First-principles data

| compound | space group | system | functional | result |
|---|---|---|---|---|
| hafnium palladium germanide (Hf₂PdGe₂) | #139 | element: Ge | PBEsol, harmonic | lowest Γ-point optical phonon frequency (PBEsol, negative if imaginary) 69 cm⁻¹; PBEsol maximum zone-center phonon frequency without the nonanalytic term 276 cm⁻¹; minimum phonon wavenumber over wave vectors that double the unit cell (DFT-PBEsol, negative when imaginary) 27 cm⁻¹; largest imaginary phonon frequency from PBEsol (shown as negative, 0 if none) 0 cm⁻¹; maximum phonon frequency (PBEsol) 306 cm⁻¹; average phonon wavenumber in GGA-PBEsol 129 cm⁻¹ |
| RaCuP | P63/mmc | - | r2SCAN+rVV10 | ρ_calc 7.26 g/cm^3; energy of cohesion 3.87 eV per atom; density of states at the Fermi level 0.12 per eV per atom |